DFT results

VNbO4 (C2/c), (010) surface, 10.0 Å film by r2SCAN+D3(BJ)-ATM => electron affinity 4.82 eV